Calculated properties

In4NSb3 in Pmm2 by PET-OMAD-S (machine-learned potential) -> highest Γ-point phonon frequency of the simulation cell 470.1 cm^-1
Rb4ClBr3 in Pm-3m, +2.4% uniaxial strain along [110], other dimensions held by PBEsol+D3(BJ) -> energy relative to the unstrained structure 1.794 meV/atom, uniaxial tensile stress (negative in compression) 0.624 GPa
CSiSn in P-3m1 by HSE -> lowest zone-centre optic mode frequency (negative when imaginary) 82.39 cm^-1
HOSeY in P21/m by GGA-PBEsol -> bulk modulus B0 66 GPa
LiAg3TiSe3S in R3m by PBEsol+U -> mean electronic dielectric constant ε∞ 6.738, static refractive index n(0) averaged over directions 2.596
I6In2RbSc in R3, at the lattice parameters of RbYIn2I6 by r²SCAN -> calculated Eg 2.1 eV
CdSe7Y4 in Cm, at the lattice parameters of MgY4Se7 by GGA-PBEsol -> lowest zone-centre optic mode frequency (negative when imaginary) 45.39 cm^-1
Mg2Zn2S3Te in Amm2 by MACE-MPA-0 (machine-learned potential) -> bulk modulus B0 51 GPa